First-principles data

- Hf3ZrIr4Ni4 [Cm]: r²SCAN-L (remark: doubtful: it includes the strain energy of another functional's geometry) alloy formation enthalpy from the Cmcm parent compounds HfIrNi and ZrIrNi 0.586 meV atom⁻¹